Calculated properties

| crystal | symmetry | case | functional | remark | electron effective mass [mₑ] | measured |
|---|---|---|---|---|---|---|
| GeSi5 | No. 156 | - | DFT-PBE | - | 0.30 | - |
| CuCsRbBr4 | No. 119 | - | DFT-r2SCAN | doubtful | 1.22 | - |
| ZrAl2CaO6 | No. 155 | - | DFT-PBE | - | 1.51 | - |
| Na6S5O | No. 157 | +2.4% isotropic strain within the (0001) plane | DFT-PBEsol | - | 0.34 | - |
| B1 strontium sulphide | - | under uniaxial strain of +3% in the [001] direction, other dimensions fixed | WC | doubtful | 0.40 | - |
| HgZn7Se6Te2 | No. 38 | - | PBE+D3 | doubtful: the cell isn't fully relaxed | 0.07 | - |
| ZnY2O4 | No. 160 | -3% isotropic strain within the (11-20) plane | DFT-PBE | - | 0.40 | - |
| Hf2GeSiO8 | No. 82 | -2.4% isotropic strain within the (110) plane | DFT-PBEsol | doubtful | 1.44 | - |
| Sc2GeTiO7 | No. 8 | - | DFT-PBE | doubtful | 2.22 | - |
| CdV2O6 | C2/m | - | BLYP | - | 3.52 | - |
| MoWSSe3 | No. 156 | -3% isotropic strain within the (0001) plane | GFN1-xTB (tight binding) | - | 0.90 | - |
| Al2CS | No. 160 | - | PBE+D3 | - | 0.33 | - |
| reidite (zirconium orthosilicate) | No. 88 | - | DFT-PBEsol | doubtful | 3.42 | - |
| AlIn2BN4 | No. 8 | same cell size and shape as Ga2AlBN4 | AM05 | - | 0.32 | - |
| Al2Ga4PAs5 | No. 156 | - | DFT-PBEsol | - | 0.12 | - |
| zinc-blende CdS | F-43m | +1.5% biaxial strain in the (111) plane | RPBE+D3 | - | 0.13 | unstrained CdS (phase not stated): electron mass 0.2 m_e (isotropic) |
| NbScSr3O7 | No. 107 | - | DFT-PBE | - | 0.43 | - |
| NiPt3Hf4Ge4 | No. 160 | - | DFT-PBEsol | - | 1.09 | - |
| Cd7MgS6Se2 | No. 156 | - | DFT-r2SCAN | - | 0.15 | - |
| AlBN2 | No. 156 | ε_biax = +3% in the (0001) plane, all other strains zero | DFT-PBEsol | - | 0.90 | - |
| Zr2SnCaO6 | No. 123 | - | PW91 | - | 0.72 | - |
| ZrO2 | P42/nmc | - | DFT-PBE | - | 0.79 | - |
| NaAs | No. 19 | under an applied pressure of 2 GPa | TPSS | - | 0.30 | - |
| LaBiAl2O6 | I-42m | - | DFT-r2SCAN | - | 0.31 | - |
| TiGeSiO6 | No. 3 | - | DFT-PBEsol | - | 2.84 | - |
| Sn3SiC4 | No. 215 | - | DFT-PBE | doubtful: the k-points may have missed a band edge, or a crossing of bands | 0.64 | - |
| AlFe2BiO6 | No. 146 | -3% isotropic strain within the (0001) plane | DFT-PBE | - | 1.89 | - |
| SnGeSi4O12 | No. 5 | ε_biax = -2.4% in the (001) plane, all other strains zero | RPBE | - | 0.78 | - |
| Ag4TiS4 | I-42m | - | optB88-vdW | doubtful | 1.31 | - |
| corundum-type In2O3 | R-3c | - | DFT (LDA) | - | 0.15 | In2O3 (cubic, Ia-3): electron mass 0.3 m_e |
| K4Au6S5 | P31m | - | PW91 | - | 0.69 | - |
| InGaAl2P4 | Cm | - | DFT (LDA) | - | 0.33 | - |